PBEsol run on PdNi4 (C2/m) finished: mean density of states in a window of roughly ±0.2 eV centred on EF = 1.663 states/eV per atom, spin polarization ratio near the Fermi energy = -80.03 %, maximum local spin moment = 0.669 μB
r2SCAN run on Bi3Sb2Te2 (C2/m) finished: mean density of states in a window of roughly ±0.2 eV centred on EF = 0.283 states/eV per atom
r2SCAN-L run on SrNiRuGe2 (I-4m2), (100) plane strained biaxially by -1.6% finished: mean density of states in a window of roughly ±0.2 eV centred on EF = 0.366 states/eV per atom, E_strain = 5.374 meV atom⁻¹, avg. in-plane stress (+ = tension) = -2.179 GPa
LDA run on Mn2CoInN (P4/mmm) finished: mean density of states in a window of roughly ±0.2 eV centred on EF = 0.980 states/eV per atom, spin polarization ratio near the Fermi energy = -4.44 %, maximum local spin moment = 1.252 μB
HSE06 run on InSc2Ni (P4/mmm) finished: mean density of states in a window of roughly ±0.2 eV centred on EF = 0.272 states/eV per atom, mean Fermi velocity ⟨vF⟩ = 8.828 10⁵ m/s
r2SCAN+rVV10+SOC run on Rh2NiCuAl4 (Amm2), under an applied pressure of 10 GPa finished: mean density of states in a window of roughly ±0.2 eV centred on EF = 0.350 states/eV per atom
LDA run on ZrMoS2Te2 (P3m1) finished: mean density of states in a window of roughly ±0.2 eV centred on EF = 0.420 states/eV per atom
mBEEF run on Y2TiAg6 (P6/mmm) finished: mean density of states in a window of roughly ±0.2 eV centred on EF = 0.838 states/eV per atom
HSE06 run on rock-salt InSb (Fm-3m) finished: mean density of states in a window of roughly ±0.2 eV centred on EF = 0.529 states/eV per atom, mean Fermi velocity ⟨vF⟩ = 11.74 10⁵ m/s
r2SCAN+rVV10 run on 2H-VS2 finished: mean density of states in a window of roughly ±0.2 eV centred on EF = 0.177 states/eV per atom, spin polarization ratio near the Fermi energy = -47.94 %, maximum local spin moment = 0.985 μB
HSE06 run on DyAgCu4 (F-43m) (remark: doubtful: the run may have ended in a false, metastable or unconverged electronic or spin state) finished: mean density of states in a window of roughly ±0.2 eV centred on EF = 0.687 states/eV per atom, spin polarization ratio near the Fermi energy = -25.00 %, maximum local spin moment = 4.513 μB
HSE06 run on TiC (P-6m2), lattice parameters set to MoC values finished: mean density of states in a window of roughly ±0.2 eV centred on EF = 0.116 states/eV per atom
vdW-DF-cx run on Mn4Fe2InGa (Pmmm) finished: mean density of states in a window of roughly ±0.2 eV centred on EF = 0.969 states/eV per atom, spin polarization ratio near the Fermi energy = 2.46 %, maximum local spin moment = 2.483 μB
r2SCAN run on PuOs2Ge2 (I4/mmm) finished: mean density of states in a window of roughly ±0.2 eV centred on EF = 0.747 states/eV per atom, spin polarization ratio near the Fermi energy = 21.03 %, maximum local spin moment = 5.048 μB
r2SCAN run on TiVMo2O6 (R3), under uniaxial strain of +2% in the [0001] direction, other dimensions fixed (remark: doubtful: a control may not isolate what it is meant to, or may not be quite as described) finished: mean density of states in a window of roughly ±0.2 eV centred on EF = 0.310 states/eV per atom, spin polarization ratio near the Fermi energy = -48.68 %, maximum local spin moment = 1.901 μB, E_strain = -74.88 meV atom⁻¹
rSCAN run on PbSi3 (Pmmn) finished: mean density of states in a window of roughly ±0.2 eV centred on EF = 0.022 states/eV per atom
r2SCAN run on Na2ScTiO4 (P2/m), on the lattice of Na2ScCrO4 finished: mean density of states in a window of roughly ±0.2 eV centred on EF = 0.268 states/eV per atom, spin polarization ratio near the Fermi energy = 98.50 %, maximum local spin moment = 0.787 μB
TM run on Hf2Ti2IrCu (P4/mmm), (001) plane strained biaxially by -3.6% finished: mean density of states in a window of roughly ±0.2 eV centred on EF = 0.532 states/eV per atom
PBEsol run on CrGa2As2 (Ibam), lattice parameters set to CrGa2Sb2 values finished: mean density of states in a window of roughly ±0.2 eV centred on EF = 0.279 states/eV per atom, spin polarization ratio near the Fermi energy = 35.20 %, maximum local spin moment = 2.030 μB
TASK run on Mg2Co2Ge (P4/mbm) finished: mean density of states in a window of roughly ±0.2 eV centred on EF = 0.675 states/eV per atom, spin polarization ratio near the Fermi energy = 0.91 %, maximum local spin moment = 0.027 μB
HSE06 run on HgTe (P63/mmc), at 0.5 GPa (remark: doubtful: it relaxed to a cell whose proportions differ from the given one's by over 8%) finished: mean density of states in a window of roughly ±0.2 eV centred on EF = 0.221 states/eV per atom, mean Fermi velocity ⟨vF⟩ = 1.816 10⁵ m/s
r2SCAN run on NaRuS2 (P-3m1) finished: mean density of states in a window of roughly ±0.2 eV centred on EF = 1.037 states/eV per atom, mean Fermi velocity ⟨vF⟩ = 1.931 10⁵ m/s, shear modulus (VRH average) = 34.32 GPa, VRH Young's modulus = 89.32 GPa, C11 = 138.5 GPa, C12 = 76.21 GPa
PBEsol run on CoGaAl2 (Cmcm), -3% biaxial strain in the (010) plane finished: mean density of states in a window of roughly ±0.2 eV centred on EF = 0.327 states/eV per atom, E_strain = 15.73 meV atom⁻¹, avg. in-plane stress (+ = tension) = -6.417 GPa
GFN1-xTB (tight binding) run on 2H-NbSe2 finished: mean density of states in a window of roughly ±0.2 eV centred on EF = 1.508 states/eV per atom
vdW-DF3-opt2 run on NiTaNb2W4 (C2/m) finished: mean density of states in a window of roughly ±0.2 eV centred on EF = 0.824 states/eV per atom
SOGGA run on Cu5AgP (P4/mmm) finished: mean density of states in a window of roughly ±0.2 eV centred on EF = 0.337 states/eV per atom
r2SCAN run on Pd5PbAs (P4/mmm), (001) plane strained biaxially by -0.8% (remark: doubtful) finished: mean density of states in a window of roughly ±0.2 eV centred on EF = 0.402 states/eV per atom, E_strain = 1.161 meV atom⁻¹
HSE12 run on TaRh2Co (Ama2), lattice parameters set to WRh2Co values finished: mean density of states in a window of roughly ±0.2 eV centred on EF = 0.422 states/eV per atom
rSCAN run on SnO2 (Fm-3m), lattice parameters set to PbO2 values finished: mean density of states in a window of roughly ±0.2 eV centred on EF = 0.265 states/eV per atom, mean Fermi velocity ⟨vF⟩ = 1.545 10⁵ m/s
r2SCAN run on Mn5Pt3 (P4/mmm) finished: mean density of states in a window of roughly ±0.2 eV centred on EF = 0.561 states/eV per atom, spin polarization ratio near the Fermi energy = -14.08 %, maximum local spin moment = 3.777 μB
SOGGA run on RuNiPtAl (F-43m) finished: mean density of states in a window of roughly ±0.2 eV centred on EF = 1.433 states/eV per atom, mean Fermi velocity ⟨vF⟩ = 1.646 10⁵ m/s
LAK run on La3BiSe2 (P-3m1) finished: mean density of states in a window of roughly ±0.2 eV centred on EF = 0.469 states/eV per atom